Calculated properties

Si2ON2 (Cmc21), Re on Si's site by r2SCAN meta-GGA (remark: the spin is unsure) -> Re site-projected magnetic moment inside the PAW augmentation sphere, defect charge +2 0.75 μ_B, Re site-projected magnetic moment inside the PAW augmentation sphere, defect charge +1 1.50 μ_B, Re site-projected magnetic moment inside the PAW augmentation sphere, defect charge 0 0.79 μ_B, Re site-projected magnetic moment inside the PAW augmentation sphere, defect charge -2 0.76 μ_B, Re site-projected magnetic moment inside the PAW augmentation sphere, defect charge -4 0.41 μ_B
ZnInGaO$_4$ (IGZO) (R3m, rhombohedral), substitutional rhenium impurity at the indium site by r2SCAN meta-GGA (remark: the spin is unsure) -> Re site-projected magnetic moment inside the PAW augmentation sphere, defect charge +1 2.56 μ_B